Computed values

## Al5As3Bi2 (R3m, No. 160)
DFT-PBEsol results
lowest optical phonon frequency at Γ (imaginary shown as negative): 27.82 cm⁻¹

## TiIrGe (P-6m2, No. 187), +1.5% uniaxial strain along [0001]
DFT-r2SCAN results
lowest optical phonon frequency at Γ (imaginary shown as negative): 109.5 cm⁻¹

## Ag2Au2SnPbO4 (C2, No. 5), -1% biaxial strain in the (001) plane
PET-MAD-S 1.6 (machine-learned potential) results
volume per atom: 17 A^3/atom

## Sr2BaCd (P4mm)
SevenNet-0 (machine-learned potential) results
lowest optical phonon frequency at Γ (imaginary shown as negative): 32.95 cm⁻¹